Formula	Case	Functional	Remark	Site-averaged initial-state O 1s CLBE shift relative to the same sites without the defect [eV]
low-density amorphous structure of InGaZnO4 at 4.75 grams per cubic centimetre	11 O atoms (those within 4 Å of the defect) at interstitial H (charge -1; as H on metal; nearest metals Ga at 1.7 Å, In at 2.0 Å, In at 2.4 Å, In at 3.2 Å and Ga at 3.4 Å)	r2SCAN meta-GGA	not checked against measurements; a learned potential made the glass; usually not the lowest form at this charge; without the cell's charged background, about 0.2 eV higher per unit of positive charge	-0.32